Q: What does DFT-PBEsol give for SnGe14Si (No. 156)?
A: The calculated gap between the highest occupied and lowest unoccupied levels is 0.000 eV.

Q: What does vdW-DF2 give for a neutral native antimony interstitial (Sb_{i}) in In7P6Sb (No. 160) (42 atoms/cell)?
A: The calculated gap between the highest occupied and lowest unoccupied levels is 0.000 eV.